First-principles data

hybrid DFT (HSE06) predicts that Mg4Zn3HgF8 in R-3m, No. 166 (remark: doubtful: it includes the strain energy of another functional's geometry) has an energy relative to the composition-weighted average of MgHgF2 and MgZnF2 in their R-3m forms of -3.362 meV per atom.